According to r2SCAN meta-GGA, ZrAsO₄ [Cm] (remark: signs depend on the cell's orientation) has a d33 coefficient for second-harmonic generation of 7.36 pm/V, a d11 coefficient for second-harmonic generation of -2.87 pm/V, a d13 coefficient for second-harmonic generation of 2.02 pm/V, a d31 coefficient for second-harmonic generation of 1.14 pm/V, a d12 coefficient for second-harmonic generation of 0.41 pm/V and a d32 coefficient for second-harmonic generation of 0.26 pm/V.